First-principles data

We ran PET-OMat-S (machine-learned potential) on NaCaTlGe in F-43m and found that its average volume per atom is 26.0 Å³/atom.
We ran r²SCAN on Au2Ag6Bi in Immm and found that its calculated density is 12.27 g/cc, its mean nearest-neighbor separation is 2.854 angstrom and its shortest Bi–neighbor distance in the first coordination shell is 3.034 angstrom.
We ran PET-OMat-S (machine-learned potential) on Ba2ZnSbBi in Cmc21 and found that its average volume per atom is 38.4 Å³/atom.
When HfCoGe2 in P4/nmm is calculated with SevenNet-0 (machine-learned potential), the G_VRH is 43.83 GPa, the VRH-averaged elastic modulus E is 117.0 GPa, the elastic modulus C11 is 160.2 GPa, the elastic modulus C12 is 112.1 GPa, the elastic modulus C13 is 83.36 GPa and the elastic modulus C33 is 179.1 GPa.
When IrPtPdSi3 in P4mm (at 20 GPa) is calculated with rSCAN, the density of states within about 0.2 eV of the Fermi energy is 0.494 states/eV per atom.
When Mg2AgO6I in R3 is calculated with GGA-PBEsol, the median ħω of optical transitions is 7.636 eV.
We ran HSE06+D3 on C6H6N2O4S in Cc (+2.25% shear strain between [001] and [010]) (remark: doubtful) and found that its electron band mass is 4.65 m₀.
We ran r²SCAN on NaScAs2O7 in C2 (+1% biaxial strain in the (001) plane) and found that its calculated band gap is 4.41 eV.